HfAsI (space group P3m1, no. 156), +1% biaxial strain in the (0001) plane; PBE+D3(BJ); strain normal to the (0001) plane -0.376 %
HgCd3S2Se2 (space group P3m1), +2% biaxial strain in the (0001) plane; DFT (r2SCAN); strain normal to the (0001) plane -1.828 %
CoNi2Si6 (space group P-3m1, no. 164), -1.5% biaxial strain in the (0001) plane; DFT (PBEsol); strain normal to the (0001) plane 0.904 %
WVSeTe3 (space group P3m1, no. 156), +2.4% biaxial strain in the (0001) plane; rev-vdW-DF2; strain normal to the (0001) plane -1.223 %